Calculated properties

Calculations on tetragonal RbNaMg2P2 (P4mm) with DD-RSH-CAM yield a calculated E_gap of 2.22 eV.